Computed values

ScRhSi (Pnma, #62)
functional: r2SCAN
G: 82 GPa
Young modulus: 210 GPa

nevskite (BiSe) (P3̄m1, #164)
functional: r²SCAN+D4
G: 17 GPa
Young modulus: 44 GPa

CuC₃H₂O₄·H₂O (Pmn2₁, #31)
functional: r²SCAN+U+rVV10
G: 9 GPa
Young modulus: 22 GPa

KTlCO₃ (C2/m, #12)
functional: r²SCAN+rVV10
G: 8 GPa
Young modulus: 22 GPa